Simulation summary

Calculations on kagome metal KV3Sb5 with r2SCAN+rVV10 yield a V/N of 26 A^3/atom.